Calculated properties

Calculations on the initial uptake of tetrakis(dimethylamido)hafnium with no inhibitor on bare Mo(110) versus amorphous HfO2 with 6.7 OH per nm² (precursor at 10 Pa) with transition-state theory on rev-vdW-DF2//r2SCAN+rVV10 (no better than guessing on published processes) (remark: this method missed its lab check on sticking probabilities; first steps on ideal surfaces, not a film's selectivity; one patch of a glass that a learned potential made; this approach missed its lab check on selectivity; uptake on Mo(110) may be too high) yield a log10 of the Mo(110)/HfO2 uptake rate ratio at 150 °C of 0.0, a log10 of the Mo(110)/HfO2 uptake rate ratio at 250 °C of 0.0 and a log10 of the Mo(110)/HfO2 uptake rate ratio at 350 °C of 0.2.